| compound | case | functional | remark | average distance between the defect P atom and 4 neighboring P atoms (64-site supercell, single k-point) [Å] |
|---|---|---|---|---|
| zinc-blende indium(III) phosphide | phosphorus-on-indium antisite (P_In), +2 charge state, Td symmetry | PBEsol at r2SCAN's lattice | further local modes may be missing | 2.273 |